{"compound": "a-InGaZnO₄ (low density, 5.53 g/cc)", "system": "Zn atom (bonded to 4 O; to 5 O without the defect; 3.72 Å from the defect) at interstitial H (charge -1; as a hydroxyl; nearest metals Ga at 2.4 Å, Zn at 2.5 Å, In at 3.1 Å, Ga at 3.4 Å and Zn at 3.6 Å)", "method": "HSE06 on r²SCAN geometries", "remark": "such values missed their lab check; a learned potential made the glass; metals trap two of the electrons, and in HSE06 such forms are almost never as stable as charge +1; includes a lasting rearrangement of the glass; the sign means little, as η is near 1", "quadrupole coupling C_Q of ⁶⁷Zn [MHz]": -21.8}